Simulation summary

rhombohedral silver antimony telluride, pair: Ag Sb | a learned potential, in random cells that it relaxed and DFT didn't | chemical ordering energy from an ML potential on its own optimized structures, without DFT reoptimization: 22 meV per atom
ZnIn2SnP4 (space group I-42m), pair: Sn Zn | a learned potential, in random cells that it relaxed and DFT didn't | chemical ordering energy from an ML potential on its own optimized structures, without DFT reoptimization: 45 meV per atom